{"formula": "Au3Zn", "sg": "Cmce", "xc": "r²SCAN", "incompressibility [GPa]": 145}
{"formula": "Nb21S8", "sg": "I4/m", "xc": "r2SCAN+rVV10", "incompressibility [GPa]": 197}
{"formula": "InAsSe3", "sg": "Cmc21", "case": "bromine interstitial (Br_i)", "xc": "the study of a defect (r2SCAN+rVV10, against HSE06's band edges)", "defect formation energy at mid-gap under the most favorable growth conditions [eV]": 2.30, "midgap interstitial formation energy E_form relative to the elemental phase [eV]": 1.22}
{"formula": "Sc2Co3Be", "sg": "R-3m", "xc": "r²SCAN", "V/N [Å3/atom]": 13.4}
{"formula": "Sc6RuBi2", "sg": "P-62m", "xc": "r2SCAN+rVV10", "equilibrium crystal shape (ECS) elongation": 1.25, "flatness of the minimum-surface-energy crystal shape": 1, "area fraction of the dominant facet family in the Wulff shape [%]": 34, "weighted surface energy γ̄ (Wulff shape) [J m-2]": 1.21, "ΔE_f (5 nm particle) [eV/atom]": -0.396, "Wulff shape sphericity Ψ": 0.96}
{"formula": "Co4Ir3", "sg": "Immm", "xc": "r²SCAN", "equilibrium crystal shape (ECS) elongation": 1.01, "flatness of the minimum-surface-energy crystal shape": 1.02, "weighted surface energy γ̄ (Wulff shape) [J m-2]": 2.202, "ΔE_f (5 nm particle) [eV/atom]": 0.304}
{"formula": "CuSi2P3", "sg": "Cc", "xc": "HSE", "computed smallest direct gap [eV]": 0.98}
{"formula": "PdZnIn", "sg": "Cmcm", "xc": "r²SCAN", "crystal density [g/cm³]": 9.18, "energy relative to competing phases [meV/atom]": 27, "atomization energy per atom [eV/atom]": 3.10, "N(E_F) [per eV per atom]": 0.27}
{"formula": "PbCd15Se16", "sg": "Im-3m", "xc": "B3LYP", "crystal density [g/cm³]": 6.64, "energy relative to competing phases [meV/atom]": 223}
{"formula": "Fe7Co4Ga", "sg": "Cmmm", "xc": "r²SCAN", "V/N [Å3/atom]": 11.6}
{"formula": "Y2In", "sg": "Pnma", "xc": "r²SCAN", "crystal density [g/cm³]": 5.61, "energy relative to competing phases [meV/atom]": 11, "atomization energy per atom [eV/atom]": 4.03, "N(E_F) [per eV per atom]": 0.73}
{"formula": "rhombohedral BiAlO3", "xc": "r2SCAN+rVV10", "crystal density [g/cm³]": 8.58, "atomization energy per atom [eV/atom]": 5.31, "observed": "density = 8.201 g/cm³ (perovskite, from unit-cell volume)"}